First-principles data

According to r2SCAN ΔSCF on r2SCAN+rVV10 geometries, a C atom (bonded to 3 H and N; one of 6 alike) of intact adsorbed SiH(NMe2)3 on HfO2(-111) (monoclinic, hydroxylated, 2.3 terminal OH nm⁻² + 2.3 bridging OH nm⁻²) (coverage 0.76 × 10¹⁴ cm⁻²) (remark: not checked against measurements) has a core-level C 1s binding-energy shift (relative to C bonded to 3 H and N in gaseous SiH(NMe2)3) of -0.61 eV, an initial-state part of the C 1s shift (relative to C bonded to 3 H and N in gaseous SiH(NMe2)3) of 0.69 eV and a final-state (screening) part of the C 1s shift (relative to C bonded to 3 H and N in gaseous SiH(NMe2)3) of -1.30 eV.
According to HSE06 ΔSCF on r2SCAN+rVV10 geometries, a C atom (in a molecule with no bond to the surface; bonded to 2 C and Si) of intact adsorbed SiPh(OMe)3 on amorphous SiO2 surface with Si-CH3 species at an areal density of 4.1 nm⁻² (coverage 0.69 × 10¹⁴ cm⁻²) (remark: not checked against measurements; one small patch, and a learned potential made the glass) has a core-level C 1s binding-energy shift (relative to C bonded to 2 C and Si in gaseous SiPh(OMe)3) of -0.91 eV.
At the HSE06 ΔSCF on r2SCAN+rVV10 geometries level, a C atom (in a molecule with no bond to the surface; bonded to H, O and 2 C) of intact adsorbed iPrOH on hydroxylated α-Al2O3(0001), with 15.3 bridging OH per nm² (coverage 0.73 per nm²) (remark: not checked against measurements) shows a core-level C 1s binding-energy shift (relative to C bonded to H, O and 2 C in gaseous iPrOH) of -1.08 eV.
At the r2SCAN ΔSCF on r2SCAN+rVV10 geometries level, a C atom (bonded to H and 2 C, and to Ta of the surface; C-C 1.49 Å, C-surface Ta 2.32 Å) of intact adsorbed pyridine on bare cubic TaN(100), distorted (coverage 0.65 per nm²) (remark: not checked against measurements; the thin slab distorts; the surface is metastable, as it has a lower form; the slab is probably too thin, so it may be 0.4 eV off) shows a core-level C 1s binding-energy shift (relative to C bonded to H and 2 C in gaseous pyridine, 1.39 and 1.39 Å from its heavy neighbours, after adding the adsorbate-free surface's work function) of -3.45 eV, an initial-state part of the C 1s shift (relative to C bonded to H and 2 C in gaseous pyridine, 1.39 and 1.39 Å from its heavy neighbours, after adding the adsorbate-free surface's work function) of -0.89 eV and a final-state (screening) part of the C 1s shift (relative to C bonded to H and 2 C in gaseous pyridine, 1.39 and 1.39 Å from its heavy neighbours, after adding the adsorbate-free surface's work function) of -2.56 eV.
According to r2SCAN ΔSCF, the complex formed by a S vacancy and C incorporated on the S sublattice in 2H-tungsten(IV) sulfide (2H polytype, at the measured lattice, charge 0, atom: C with 3 W at 1.97 Å, part of the defect) (remark: such values missed their lab check) has a core-level C 1s binding-energy shift (relative to C on S's site at charge -2) of 2.08 eV, an initial-state part of the C 1s shift (relative to C on S's site at charge -2) of 1.74 eV and a final-state (screening) part of the C 1s shift (relative to C on S's site at charge -2) of 0.34 eV.
At the PBEsol ΔSCF on r2SCAN+rVV10 geometries level, a C atom (bonded to H, 2 C and Ru; one of 5 alike) of intact adsorbed RuCpEt(CO)2 on Mo(110) with half a monolayer of O adsorbed at three-fold hollows in a (2×1) pattern (coverage 0.89 × 10¹⁴ cm⁻²) (remark: not checked against measurements) shows a core-level C 1s binding-energy shift (relative to C bonded to H, 2 C and Ru in gaseous RuCpEt(CO)2, after adding the adsorbate-free surface's work function) of -1.06 eV.
According to HSE06 ΔSCF on r2SCAN+rVV10 geometries, a C atom (in C2H5Zn; bonded to 3 H and C) of the adsorbed product of the step O-H* + ZnEt2 → O-ZnEt* + C2H6 on amorphous InGaZnO4 with 6.9 OH per nm² (coverage 0.86 per nm²) (remark: not checked against measurements; one small patch, and a learned potential made the glass; the surface is metastable, as it has a lower form; the product may have lower forms) has a core-level C 1s binding-energy shift (relative to C bonded to 3 H and C in gaseous ZnEt2) of -0.93 eV.
According to r2SCAN ΔSCF on r2SCAN+rVV10 geometries, a C atom (in C2H5S; bonded to 3 H and C) of the adsorbed product of the step OH* + EtSH → SEt* + H2O on hydroxylated bixbyite In2O3(111), with 3.4 bridging OH per nm² (coverage 0.56 per nm²) (remark: not checked against measurements; the product may have lower forms) has a core-level C 1s binding-energy shift (relative to C bonded to 3 H and C in gaseous EtSH) of -1.72 eV, an initial-state part of the C 1s shift (relative to C bonded to 3 H and C in gaseous EtSH) of -0.55 eV and a final-state (screening) part of the C 1s shift (relative to C bonded to 3 H and C in gaseous EtSH) of -1.17 eV.
At the RPBE ΔSCF on r2SCAN+rVV10 geometries level, a C atom (bonded to 3 H and O) of intact adsorbed MeOH on (2×2) phase of fcc-site O on Ir(111) at 1/4 ML coverage (coverage 0.98 × 10¹⁴ cm⁻²) (remark: not checked against measurements) shows a core-level C 1s binding-energy shift (relative to C bonded to 3 H and O in gaseous MeOH, after adding the adsorbate-free surface's work function) of -0.91 eV.
At the r2SCAN ΔSCF on r2SCAN+rVV10 geometries level, a C atom (bonded to 3 H and N; C-N 1.46 Å; one of 4 alike) of intact adsorbed ZrCp(NMe2)3 on Ru(0001), with a quarter layer of O in hcp hollows (2×2) (coverage 0.99 per nm²) (remark: not checked against measurements) shows a core-level C 1s binding-energy shift (relative to C bonded to 3 H and N in gaseous ZrCp(NMe2)3, after adding the adsorbate-free surface's work function) of -0.34 eV, an initial-state part of the C 1s shift (relative to C bonded to 3 H and N in gaseous ZrCp(NMe2)3, after adding the adsorbate-free surface's work function) of 1.30 eV and a final-state (screening) part of the C 1s shift (relative to C bonded to 3 H and N in gaseous ZrCp(NMe2)3, after adding the adsorbate-free surface's work function) of -1.64 eV.
At the r2SCAN ΔSCF on r2SCAN+rVV10 geometries level, a C atom (bonded to 3 H and C) of intact adsorbed Pt(MeCp)Me3 on clean TiN(100) slab (coverage 0.86 × 10¹⁴ cm⁻²) (remark: not checked against measurements; partly dissociated, with a bond stretched by over 18%) shows a core-level C 1s binding-energy shift (relative to C bonded to 3 H and C in gaseous Pt(MeCp)Me3, after adding the adsorbate-free surface's work function) of -2.30 eV, an initial-state part of the C 1s shift (relative to C bonded to 3 H and C in gaseous Pt(MeCp)Me3, after adding the adsorbate-free surface's work function) of -0.34 eV and a final-state (screening) part of the C 1s shift (relative to C bonded to 3 H and C in gaseous Pt(MeCp)Me3, after adding the adsorbate-free surface's work function) of -1.96 eV.
At the r2SCAN ΔSCF on r2SCAN+rVV10 geometries level, a C atom (in C4H4S; bonded to H, C and S, and to Al and Ru of the surface) of reacted thiophene (rearranged) on bare RuAl(110) (coverage 1.00 per nm²) (remark: not checked against measurements; other products may be lower) shows a core-level C 1s binding-energy shift (relative to C bonded to H, C and S in gaseous thiophene, after adding the adsorbate-free surface's work function) of -1.54 eV, an initial-state part of the C 1s shift (relative to C bonded to H, C and S in gaseous thiophene, after adding the adsorbate-free surface's work function) of 1.68 eV and a final-state (screening) part of the C 1s shift (relative to C bonded to H, C and S in gaseous thiophene, after adding the adsorbate-free surface's work function) of -3.22 eV.
According to r2SCAN ΔSCF on r2SCAN+rVV10 geometries, a C atom (bonded to 3 H and C) of intact adsorbed BuSH on clean (001) face of TiSi2 in the C54 structure (coverage 0.64 × 10¹⁴ cm⁻²) (remark: not checked against measurements; the thin slab distorts; the surface is metastable, as it has a lower form) has a core-level C 1s binding-energy shift (relative to C bonded to 3 H and C in gaseous BuSH, after adding the adsorbate-free surface's work function) of -1.41 eV, an initial-state part of the C 1s shift (relative to C bonded to 3 H and C in gaseous BuSH, after adding the adsorbate-free surface's work function) of 0.97 eV and a final-state (screening) part of the C 1s shift (relative to C bonded to 3 H and C in gaseous BuSH, after adding the adsorbate-free surface's work function) of -2.38 eV.
At the PBEsol ΔSCF on HSE06 geometries level, a C atom (bonded to 4 Si at 1.88 to 1.90 Å; 6.4 Å into the 4H-SiC from the interface at the Si face (0001) of 4H-SiC) in a stack of SiO2/4H-SiC stack with (0001) and (000-1) interfaces (model 4) (remark: atoms' shifts narrowly missed their lab check; one small model of the interface) shows a core-level C 1s binding-energy shift (relative to the mean line inside the 4H-SiC) of 0.00 eV, an initial-state part of the C 1s shift (relative to the mean line inside the 4H-SiC) of 0.00 eV and a final-state (screening) part of the C 1s shift (relative to the mean line inside the 4H-SiC) of 0.00 eV.
According to HSE06 ΔSCF on r2SCAN+rVV10 geometries, a C atom (bonded to 2 H, C and Al; C-C 1.52 Å, C-Al 2.03 Å) of intact adsorbed AlEt3 on adsorbate-free Si(100) with buckled Si-Si dimers in a p(2×2) arrangement (coverage 0.85 × 10¹⁴ cm⁻²) (remark: not checked against measurements; at best metastable, as a reacted form is lower) has a core-level C 1s binding-energy shift (relative to C bonded to 2 H, C and Al in gaseous AlEt3) of -1.35 eV.
According to r2SCAN ΔSCF on r2SCAN+rVV10 geometries, a C atom (bonded to 3 F and C; C-F 1.32 to 1.36 Å, C-C 1.55 Å) of intact adsorbed hexafluoroacetylacetone (enol) on β-Si3N4(0001) termination carrying 6.0 NH2 + 6.0 NH per nm² (coverage 0.67 × 10¹⁴ cm⁻²) (remark: not checked against measurements; at best metastable, as a reacted form is lower; less sure, as electrons probably drifted into a level that the hole pulls down) has a core-level C 1s binding-energy shift (relative to C bonded to 3 F and C in gaseous Hhfac, 1.34, 1.34, 1.34 and 1.52 Å from its heavy neighbours) of -3.22 eV and a final-state (screening) part of the C 1s shift (relative to C bonded to 3 F and C in gaseous Hhfac, 1.34, 1.34, 1.34 and 1.52 Å from its heavy neighbours) of -1.21 eV.